DFT results

crystal  system  method  remark  log₁₀(P_gas/1 bar) at T = 25 °C  log₁₀(P_gas/1 bar) at T = 100 °C  log₁₀(P_gas/1 bar) at T = 400 °C
added nitrogen atom in amorphous Ta4N  for 50% equilibrium filling of the most stable site under ideal N2 gas, averaged over the simulated samples  RPBE on rescaled r²SCAN geometries  not checked against measurements; a learned potential made the glass  -64.3  -49.6  -23.5
an extra F atom in amorphous TiN  mean over cells, most stable site half filled in equilibrium with ideal F2 gas  PBEsol on rescaled r²SCAN geometries  not checked against measurements; the glass itself settled at a site, which makes this unsure; a most stable site has a host atom moved to another place, and a lower one may have been missed; a cell of the glass isn't fully settled; a learned potential made the glass  -148.0  -116.6  -61.1
added fluorine atom in amorphous Ta75Si25  for 50% equilibrium filling of the most stable site under ideal F2 gas, averaged over the simulated samples  PBEsol on rescaled r²SCAN geometries  not checked against measurements; a most stable site has a host atom moved to another place, and a lower one may have been missed; a learned potential made the glass  -64.6  -49.8  -23.7
added bromine atom in amorphous Ta36Si14N50  for 50% equilibrium filling of the most stable site under ideal Br2 gas, averaged over the simulated samples  PBEsol on rescaled r²SCAN geometries  not checked against measurements; a most stable site has a host atom moved to another place, and a lower one may have been missed; the glass itself settled at a site, which makes this unsure; a learned potential made the glass  -1.3  0.9  4.6
added bromine atom in amorphous Ti42Si8N50  for 50% equilibrium filling of the most stable site under ideal Br2 gas, averaged over the simulated samples  RPBE on rescaled r²SCAN geometries  not checked against measurements; the glass itself settled at a site, which makes this unsure; a most stable site has a host atom moved to another place, and a lower one may have been missed; a cell of the glass isn't fully settled; a site's energy may be too low, if the glass itself settled; a learned potential made the glass  -8.9  -5.2  1.2